We ran rev-vdW-DF2 on a layer of atomic F on the stepped Rh(211) surface (5.6 F atoms/nm²) (remark: this method missed its lab check on pure metals) and found that its integral adsorption energy per F atom relative to gaseous HF − ½ H₂, negative if exothermic is -0.23 eV.
When an atomic F overlayer on the mixed Al–Ru-terminated (110) facet of RuAl (θ_F = 10.5 atoms/nm²) is calculated with BEEF-vdW on rescaled rev-vdW-DF2 geometries (remark: the same calculation in rev-vdW-DF2 missed its lab check on pure metals; metastable, as a structure with a displaced host atom lies over 1 eV lower), the integral adsorption energy per F atom relative to gaseous HF − ½ H₂, negative if exothermic is -0.87 eV.